Simulation summary

DFT-r2SCAN run on hexagonal Sr-Mg-Pd compound Sr2Mg12Pd7 (P-6) finished: free-carrier plasma frequency = 4.00 eV, r.m.s. Fermi speed = 6.17 ×10⁵ m/s, product of electrical resistivity ρ and carrier mean free path λ = 20.1 ×10⁻¹⁶ Ω m², lowest plasma frequency ωp = 3.57 eV, highest plasma frequency ωp in any direction = 4.75 eV, ρλ along the most favorable axis = 15.1 ×10⁻¹⁶ Ω m²
DFT-r2SCAN run on tetragonal Hf-Ti-Pd-Au compound HfTiPdAu (P4mm) finished: free-carrier plasma frequency = 3.92 eV, r.m.s. Fermi speed = 4.45 ×10⁵ m/s, product of electrical resistivity ρ and carrier mean free path λ = 14.6 ×10⁻¹⁶ Ω m², lowest plasma frequency ωp = 3.19 eV, highest plasma frequency ωp in any direction = 4.23 eV, ρλ along the most favorable axis = 12.7 ×10⁻¹⁶ Ω m²
r²SCAN+rVV10 run on monoclinic Ba5AsI5 (C2/m) finished: free-carrier plasma frequency = 2.50 eV, r.m.s. Fermi speed = 4.86 ×10⁵ m/s, product of electrical resistivity ρ and carrier mean free path λ = 39.8 ×10⁻¹⁶ Ω m², lowest plasma frequency ωp = 1.82 eV, highest plasma frequency ωp in any direction = 2.99 eV, ρλ along the most favorable axis = 28.9 ×10⁻¹⁶ Ω m²
DFT-r2SCAN run on tetragonal hafnium tantalum ruthenium boride (Hf2TaRu5B2) (P4/mbm) finished: free-carrier plasma frequency = 2.70 eV, r.m.s. Fermi speed = 3.57 ×10⁵ m/s, product of electrical resistivity ρ and carrier mean free path λ = 25.7 ×10⁻¹⁶ Ω m², lowest plasma frequency ωp = 2.64 eV, highest plasma frequency ωp in any direction = 2.82 eV, ρλ along the most favorable axis = 21.6 ×10⁻¹⁶ Ω m²
DFT-r2SCAN run on tetragonal Ni-Ir compound NiIr8 (I4/mmm) finished: free-carrier plasma frequency = 5.96 eV, r.m.s. Fermi speed = 4.24 ×10⁵ m/s, product of electrical resistivity ρ and carrier mean free path λ = 6.39 ×10⁻¹⁶ Ω m², lowest plasma frequency ωp = 5.87 eV, highest plasma frequency ωp in any direction = 6.12 eV, ρλ along the most favorable axis = 5.90 ×10⁻¹⁶ Ω m²
DFT-r2SCAN run on Sc3TaFe8 (P3m1) finished: free-carrier plasma frequency = 2.17 eV, r.m.s. Fermi speed = 2.96 ×10⁵ m/s, product of electrical resistivity ρ and carrier mean free path λ = 34.4 ×10⁻¹⁶ Ω m², lowest plasma frequency ωp = 2.07 eV, highest plasma frequency ωp in any direction = 2.22 eV, ρλ along the most favorable axis = 33.0 ×10⁻¹⁶ Ω m²
DFT-r2SCAN run on tetragonal Mg-Fe-Rh compound Mg2FeRh3 (P4/mmm) finished: free-carrier plasma frequency = 5.15 eV, r.m.s. Fermi speed = 7.05 ×10⁵ m/s, product of electrical resistivity ρ and carrier mean free path λ = 13.2 ×10⁻¹⁶ Ω m², lowest plasma frequency ωp = 2.85 eV, highest plasma frequency ωp in any direction = 5.97 eV, ρλ along the most favorable axis = 9.87 ×10⁻¹⁶ Ω m²
r²SCAN+rVV10 run on Sr2PdAs3 (Fmmm) finished: free-carrier plasma frequency = 3.01 eV, r.m.s. Fermi speed = 4.42 ×10⁵ m/s, product of electrical resistivity ρ and carrier mean free path λ = 28.5 ×10⁻¹⁶ Ω m², lowest plasma frequency ωp = 1.47 eV, highest plasma frequency ωp in any direction = 4.52 eV, ρλ along the most favorable axis = 14.8 ×10⁻¹⁶ Ω m²
DFT-r2SCAN run on rhombohedral zirconium niobium carbide (ZrNbC2) (R-3m) finished: free-carrier plasma frequency = 5.70 eV, r.m.s. Fermi speed = 7.03 ×10⁵ m/s, product of electrical resistivity ρ and carrier mean free path λ = 10.9 ×10⁻¹⁶ Ω m², lowest plasma frequency ωp = 5.55 eV, highest plasma frequency ωp in any direction = 5.99 eV, ρλ along the most favorable axis = 9.91 ×10⁻¹⁶ Ω m²
DFT-r2SCAN run on monoclinic Ba-Mg-Pd compound BaMg11Pd (C2/m) finished: free-carrier plasma frequency = 4.15 eV, r.m.s. Fermi speed = 5.52 ×10⁵ m/s, product of electrical resistivity ρ and carrier mean free path λ = 17.4 ×10⁻¹⁶ Ω m², lowest plasma frequency ωp = 3.88 eV, highest plasma frequency ωp in any direction = 4.57 eV, ρλ along the most favorable axis = 15.4 ×10⁻¹⁶ Ω m²
r²SCAN+rVV10 run on rhombohedral palladium gold telluride (Pd3AuTe6) (R3) finished: free-carrier plasma frequency = 3.57 eV, r.m.s. Fermi speed = 4.98 ×10⁵ m/s, product of electrical resistivity ρ and carrier mean free path λ = 20.7 ×10⁻¹⁶ Ω m², lowest plasma frequency ωp = 3.42 eV, highest plasma frequency ωp in any direction = 3.64 eV, ρλ along the most favorable axis = 19.8 ×10⁻¹⁶ Ω m²
DFT-r2SCAN run on Ti4V2Ga3C3 (C2/c) finished: free-carrier plasma frequency = 2.31 eV, r.m.s. Fermi speed = 2.40 ×10⁵ m/s, product of electrical resistivity ρ and carrier mean free path λ = 25.4 ×10⁻¹⁶ Ω m², lowest plasma frequency ωp = 1.91 eV, highest plasma frequency ωp in any direction = 2.53 eV, ρλ along the most favorable axis = 23.3 ×10⁻¹⁶ Ω m²
DFT-r2SCAN run on tetragonal Hf-In compound Hf2In5 (P4/mbm) finished: free-carrier plasma frequency = 3.37 eV, r.m.s. Fermi speed = 4.79 ×10⁵ m/s, product of electrical resistivity ρ and carrier mean free path λ = 22.0 ×10⁻¹⁶ Ω m², lowest plasma frequency ωp = 2.16 eV, highest plasma frequency ωp in any direction = 4.97 eV, ρλ along the most favorable axis = 10.4 ×10⁻¹⁶ Ω m²
DFT-r2SCAN run on tetragonal Hf-Nb-Pd-Pt compound HfNb2Pd5Pt4 (I4/mmm) finished: free-carrier plasma frequency = 4.06 eV, r.m.s. Fermi speed = 4.96 ×10⁵ m/s, product of electrical resistivity ρ and carrier mean free path λ = 16.2 ×10⁻¹⁶ Ω m², lowest plasma frequency ωp = 3.05 eV, highest plasma frequency ωp in any direction = 4.48 eV, ρλ along the most favorable axis = 13.5 ×10⁻¹⁶ Ω m²
DFT-r2SCAN run on Sc2Mg3Ag2Au (P-4m2) finished: free-carrier plasma frequency = 4.55 eV, r.m.s. Fermi speed = 5.44 ×10⁵ m/s, product of electrical resistivity ρ and carrier mean free path λ = 14.0 ×10⁻¹⁶ Ω m², lowest plasma frequency ωp = 4.02 eV, highest plasma frequency ωp in any direction = 4.79 eV, ρλ along the most favorable axis = 12.9 ×10⁻¹⁶ Ω m²
DFT-r2SCAN run on tetragonal yttrium cobalt palladium silicide (YCoPdSi2) (I-4m2) finished: free-carrier plasma frequency = 3.62 eV, r.m.s. Fermi speed = 4.37 ×10⁵ m/s, product of electrical resistivity ρ and carrier mean free path λ = 17.5 ×10⁻¹⁶ Ω m², lowest plasma frequency ωp = 2.98 eV, highest plasma frequency ωp in any direction = 4.63 eV, ρλ along the most favorable axis = 11.6 ×10⁻¹⁶ Ω m²
DFT-r2SCAN run on rhombohedral Ni-Rh-Pt compound Ni3Rh3Pt (R-3) finished: free-carrier plasma frequency = 4.07 eV, r.m.s. Fermi speed = 2.67 ×10⁵ m/s, product of electrical resistivity ρ and carrier mean free path λ = 8.96 ×10⁻¹⁶ Ω m², lowest plasma frequency ωp = 3.88 eV, highest plasma frequency ωp in any direction = 4.42 eV, ρλ along the most favorable axis = 7.93 ×10⁻¹⁶ Ω m²
DFT-r2SCAN run on hexagonal Nb-Mn-Ni compound Nb2Mn3Ni (P63/mmc) finished: free-carrier plasma frequency = 1.92 eV, r.m.s. Fermi speed = 1.47 ×10⁵ m/s, product of electrical resistivity ρ and carrier mean free path λ = 21.7 ×10⁻¹⁶ Ω m², lowest plasma frequency ωp = 1.78 eV, highest plasma frequency ωp in any direction = 2.16 eV, ρλ along the most favorable axis = 17.2 ×10⁻¹⁶ Ω m²
DFT-r2SCAN run on Mo6RuGa (Pm-3) finished: free-carrier plasma frequency = 3.52 eV, r.m.s. Fermi speed = 2.60 ×10⁵ m/s, product of electrical resistivity ρ and carrier mean free path λ = 11.9 ×10⁻¹⁶ Ω m², spin polarization of the current = 6 %
DFT-r2SCAN run on trigonal magnesium gallium germanide (MgGa2Ge2) (P-3m1) finished: free-carrier plasma frequency = 3.78 eV, r.m.s. Fermi speed = 6.70 ×10⁵ m/s, product of electrical resistivity ρ and carrier mean free path λ = 24.0 ×10⁻¹⁶ Ω m², lowest plasma frequency ωp = 3.09 eV, highest plasma frequency ωp in any direction = 4.09 eV, ρλ along the most favorable axis = 20.3 ×10⁻¹⁶ Ω m²
DFT-r2SCAN run on orthorhombic titanium tantalum carbide (TiTa2C3) (Immm) finished: free-carrier plasma frequency = 6.79 eV, r.m.s. Fermi speed = 8.10 ×10⁵ m/s, product of electrical resistivity ρ and carrier mean free path λ = 8.96 ×10⁻¹⁶ Ω m², lowest plasma frequency ωp = 6.41 eV, highest plasma frequency ωp in any direction = 7.00 eV, ρλ along the most favorable axis = 8.47 ×10⁻¹⁶ Ω m²
DFT-r2SCAN run on tetragonal Sc-Ir-Cu compound Sc5Ir4Cu (P4/mmm) finished: free-carrier plasma frequency = 4.26 eV, r.m.s. Fermi speed = 6.30 ×10⁵ m/s, product of electrical resistivity ρ and carrier mean free path λ = 18.3 ×10⁻¹⁶ Ω m², lowest plasma frequency ωp = 4.22 eV, highest plasma frequency ωp in any direction = 4.34 eV, ρλ along the most favorable axis = 15.9 ×10⁻¹⁶ Ω m²
DFT-r2SCAN run on tetragonal Ca-La-Ag compound Ca2LaAg3 (P4/mmm) finished: free-carrier plasma frequency = 4.55 eV, r.m.s. Fermi speed = 4.99 ×10⁵ m/s, product of electrical resistivity ρ and carrier mean free path λ = 13.2 ×10⁻¹⁶ Ω m², lowest plasma frequency ωp = 3.90 eV, highest plasma frequency ωp in any direction = 4.84 eV, ρλ along the most favorable axis = 12.0 ×10⁻¹⁶ Ω m²
DFT-r2SCAN run on tetragonal Ti-Ru-Ag compound Ti5Ru4Ag (P4/mmm) finished: free-carrier plasma frequency = 3.50 eV, r.m.s. Fermi speed = 3.72 ×10⁵ m/s, product of electrical resistivity ρ and carrier mean free path λ = 16.6 ×10⁻¹⁶ Ω m², lowest plasma frequency ωp = 2.46 eV, highest plasma frequency ωp in any direction = 3.91 eV, ρλ along the most favorable axis = 13.3 ×10⁻¹⁶ Ω m²
DFT-r2SCAN run on Zr2Mn (P-3m1) finished: free-carrier plasma frequency = 2.19 eV, r.m.s. Fermi speed = 2.33 ×10⁵ m/s, product of electrical resistivity ρ and carrier mean free path λ = 26.9 ×10⁻¹⁶ Ω m², lowest plasma frequency ωp = 1.84 eV, highest plasma frequency ωp in any direction = 2.34 eV, ρλ along the most favorable axis = 22.4 ×10⁻¹⁶ Ω m²
DFT-r2SCAN run on orthorhombic calcium ruthenium boride (CaRuB4) (Pbam) finished: free-carrier plasma frequency = 2.86 eV, r.m.s. Fermi speed = 3.14 ×10⁵ m/s, product of electrical resistivity ρ and carrier mean free path λ = 19.7 ×10⁻¹⁶ Ω m², lowest plasma frequency ωp = 1.71 eV, highest plasma frequency ωp in any direction = 4.04 eV, ρλ along the most favorable axis = 9.93 ×10⁻¹⁶ Ω m²
r²SCAN+rVV10 run on triclinic gold tin arsenide (AuSn4As2) (P-1) finished: free-carrier plasma frequency = 5.17 eV, r.m.s. Fermi speed = 8.11 ×10⁵ m/s, product of electrical resistivity ρ and carrier mean free path λ = 16.0 ×10⁻¹⁶ Ω m², lowest plasma frequency ωp = 4.54 eV, highest plasma frequency ωp in any direction = 5.80 eV, ρλ along the most favorable axis = 13.0 ×10⁻¹⁶ Ω m²
DFT-r2SCAN run on Zr2FeCo (Fm-3m) finished: free-carrier plasma frequency = 4.77 eV, r.m.s. Fermi speed = 5.29 ×10⁵ m/s, product of electrical resistivity ρ and carrier mean free path λ = 12.0 ×10⁻¹⁶ Ω m², spin polarization of the current = 44 %
DFT-r2SCAN run on NbMoB (Cmcm) finished: free-carrier plasma frequency = 4.52 eV, r.m.s. Fermi speed = 5.19 ×10⁵ m/s, product of electrical resistivity ρ and carrier mean free path λ = 13.5 ×10⁻¹⁶ Ω m², lowest plasma frequency ωp = 4.37 eV, highest plasma frequency ωp in any direction = 4.64 eV, ρλ along the most favorable axis = 13.1 ×10⁻¹⁶ Ω m²
DFT-r2SCAN run on orthorhombic gold gallium germanide (Au14GaGe) (Amm2) finished: free-carrier plasma frequency = 5.78 eV, r.m.s. Fermi speed = 9.09 ×10⁵ m/s, product of electrical resistivity ρ and carrier mean free path λ = 14.1 ×10⁻¹⁶ Ω m², lowest plasma frequency ωp = 5.61 eV, highest plasma frequency ωp in any direction = 6.01 eV, ρλ along the most favorable axis = 12.8 ×10⁻¹⁶ Ω m²
DFT-r2SCAN run on Zr12IrIn3 (P4/mmm) finished: free-carrier plasma frequency = 2.50 eV, r.m.s. Fermi speed = 2.37 ×10⁵ m/s, product of electrical resistivity ρ and carrier mean free path λ = 20.6 ×10⁻¹⁶ Ω m², lowest plasma frequency ωp = 2.10 eV, highest plasma frequency ωp in any direction = 2.67 eV, ρλ along the most favorable axis = 17.9 ×10⁻¹⁶ Ω m²
DFT-r2SCAN run on hexagonal Ca-Mg-Pt compound Ca3Mg2Pt3 (P63/mcm) finished: free-carrier plasma frequency = 2.97 eV, r.m.s. Fermi speed = 4.82 ×10⁵ m/s, product of electrical resistivity ρ and carrier mean free path λ = 28.7 ×10⁻¹⁶ Ω m², lowest plasma frequency ωp = 2.63 eV, highest plasma frequency ωp in any direction = 3.54 eV, ρλ along the most favorable axis = 20.2 ×10⁻¹⁶ Ω m²